Calculated properties

1. Na₃Cd₄VS₈ (space group P-4), (113) slab: r2SCAN+rVV10 surface energy per unit area 0.50 J/m^2